DFT results

## hydroxylated m-HfO2(001) [7.6 bridging OH nm⁻²], etch step *Hf + *OH + HF(g) → *Hf-F + H2O(g) (HF turning OH into H2O), 1.06 nm² cell
rev-vdW-DF2//r²SCAN+rVV10 results
remark: not checked against measurements
adsorption energy before reaction (negative if bound): -0.68 eV
reaction energy (from the separated reactants to the separated products): -0.20 eV
reaction energy (from the separated reactants to the separated products, at the best site found): -0.43 eV
reaction energy (from the separated reactants to the adsorbed products, before desorption): -0.76 eV

## (2×1) phase of Cl-covered Ge(001), reaction H(g) + Cl* → HCl(g) (abstraction by a radical) at a surface Ge atom, 2.56 nm² cell
HSE06-D3(BJ)//r²SCAN+rVV10 results
remark: not checked against measurements
adsorption energy before reaction (negative if bound): -0.02 eV
reaction energy (from the separated reactants to the separated products): -0.86 eV
reaction energy (from the separated reactants to the adsorbed products, before desorption): -1.14 eV
desorption energy of the gaseous product: 0.28 eV

## OH-terminated SiO2(101) (α-cristobalite, single silanols, 4.9 OH nm⁻²), etch step (*O)3Si(SH) + H2O(g) → (*O)3Si(OH) + H2S(g) (H2O replacing SH), 1.63 nm² cell
HSE06-D3(BJ)//r²SCAN+rVV10 results
remark: not checked against measurements
adsorption energy before reaction (negative if bound): -0.73 eV
reaction energy (from the separated reactants to the separated products): -0.38 eV
reaction energy (from the separated reactants to the adsorbed products, before desorption): -0.76 eV
desorption energy of the gaseous product: 0.38 eV

## β-Si3N4(0001) bearing 6.0 NH2 groups and 6.0 NH groups per nm², reaction N-H* + AlEt3 → N-AlEt2* + C2H6 (first ligand exchange), 1.50 nm² cell
ωB97M-V//r²SCAN+rVV10 results
remark: not checked against measurements
adsorption energy before reaction (negative if bound): -1.63 eV
reaction energy (from the separated reactants to the separated products): -1.37 eV
reaction energy (from the separated reactants to the separated products, at the best site found): -2.10 eV
reaction energy (from the separated reactants to the adsorbed products, before desorption): -1.72 eV
desorption energy of the gaseous product: 0.35 eV

## H-passivated InP(001) with a 2×2 reconstruction, reaction InCH3(g) + H* → InH(CH3)* (insertion in a surface bond) at a surface P atom, one H on each dimer, 1.39 nm² cell
HSE06-D3(BJ)//r²SCAN+rVV10 results
remark: not checked against measurements
adsorption energy before reaction (negative if bound): -0.95 eV
reaction energy (from the separated reactants to the product): -1.33 eV

## Si0.5Ge0.5(100)-(2×1), with one H on each dimer atom, etch step Cl2(g) → Cl (on a further Si) + Cl (on a further Si), with the surface's Ge-Si and Ge-Si parted (the first reaction of Cl2 near the Ge-Ge back bond of (*Ge)2(*SiH)GeH), 1.22 nm² cell
rev-vdW-DF2//r²SCAN+rVV10 results
remark: not checked against measurements; one random arrangement of the alloy
adsorption energy before reaction (negative if bound): -0.33 eV

## hydroxylated β-Ga2O3(010), with 5.8 terminal OH and 5.8 bridging OH per nm², reaction O-H* + ZrCl4 → O-ZrCl3* + HCl (first ligand exchange), 1.37 nm² cell
ωB97M-V//r²SCAN+rVV10 results
remark: not checked against measurements
adsorption energy before reaction (negative if bound): -2.57 eV
reaction energy (from the separated reactants to the separated products, at the best site found): -2.19 eV

## clean Si0.75Ge0.25(001)-(2×1) surface of a layer commensurate with the silicon lattice (−1.0% in-plane strain), reaction GeH4(g) → GeH3* + H* (dissociative adsorption; GeH3 goes to the Ge atom and H to the Si atom) at the two atoms of one dimer (bare Si and bare Ge), 2.36 nm² cell
RPBE//r²SCAN+rVV10 results
remark: not checked against measurements; one random arrangement of the alloy
adsorption energy before reaction (negative if bound): 0.08 eV
reaction energy (from the separated reactants to the product, at the best site found): -1.35 eV

## Si(111):Cl, reaction GeH4(g) + Cl* → GeH3* + HCl(g) (exchange with a surface group; the two bonds swap partners) at a surface Si atom, 1.15 nm² cell
RPBE//r²SCAN+rVV10 results
remark: not checked against measurements
adsorption energy before reaction (negative if bound): 0.07 eV
reaction energy (from the separated reactants to the separated products): 0.68 eV
reaction energy (from the separated reactants to the adsorbed products, before desorption): 0.71 eV
desorption energy of the gaseous product: -0.04 eV

## bare Si0.25Ge0.75(001)-2×1 surface, reaction SiH4(g) → SiH3* + H* (dissociative adsorption) at the two atoms of one dimer (bare Si and bare Si), 2.51 nm² cell
RPBE//r²SCAN+rVV10 results
remark: not checked against measurements; one random arrangement of the alloy
adsorption energy before reaction (negative if bound): 0.07 eV
reaction energy (from the separated reactants to the product): -1.60 eV

## clean rhodium (111) surface, reaction WCl5 → WCl4* + Cl* (dissociative adsorption), 0.99 nm² cell
RPBE//r²SCAN+rVV10 results
remark: not checked against measurements; its electronic state is in doubt; r2SCAN+rVV10's magnetism here may be an artefact
adsorption energy before reaction (negative if bound): -1.63 eV
reaction energy (from the separated reactants to the product): -1.89 eV
reaction energy (from the separated reactants to the product, at the best site found): -2.07 eV

## bare Ru(0001), reaction RuCp2 → C10H9Ru* + H* (dissociative adsorption), 1.01 nm² cell
rev-vdW-DF2//r²SCAN+rVV10 results
remark: not checked against measurements
adsorption energy before reaction (negative if bound): -0.99 eV
reaction energy (from the separated reactants to the product): -1.61 eV